Calculated properties

When Pd7Ag (No. 225) is calculated with LDA+SOC, the calculated E_gap is 0.00 eV. When WO3 (P-421m) is calculated with mBJ, the calculated E_gap is 2.30 eV. When WO3 (phase not stated) is measured, the band gap is 2.7 eV (indirect, approximate). When Mg3Hg4STe6 (No. 160) is calculated with DFT-r2SCAN, the calculated E_gap is 0.47 eV. We ran r2SCAN+D3(BJ) on CBr4 (No. 15) (at 8 GPa) and found that its calculated E_gap is 2.43 eV.